Task: estimate the PBE+D3 result for In<sub>3</sub>SSe<sub>2</sub> (Cm) (remark: doubtful: it includes the strain energy of another functional's geometry).
Answer: formation energy -0.55 eV atom⁻¹